| crystal | symmetry | method | remark | energy of mixing from InNbO4 and InVO4 in the P2/c structure [meV/atom] |
|---|---|---|---|---|
| In2NbVO8 | P2 | DFT-r2SCAN | doubtful: the cell and its end members may not have kept one structure | 7.509 |